DFT results

* SnPbS4 (space group I422): DFT-HSE06 (remark: doubtful: it includes the strain energy of another functional's geometry) PbS2–SnS2 mixing energy (I4/mcm endmembers as reference) 2.416 meV/atom